First-principles data

Crystal  Case  Theory  Remark  Harmonic wavenumber [cm-1]
a-SiO2 surface at a coverage of 4.1 OH/nm²  band of the antisymmetric Si-O stretch of O bonded to Mo and Si (one mode per cell) at the reacting site after the step O-H* + (O)2MoCl3* → (O)3MoCl2* + HCl (earlier: MoCl5 binds at O-H and loses Cl as HCl, then the grafted group loses Cl as HCl to another O-H), 1.5 nm² supercell  GGA-PBEsol  such values missed their lab check in r2SCAN+rVV10; one small patch, and a learned potential made the glass; the product may have lower forms  799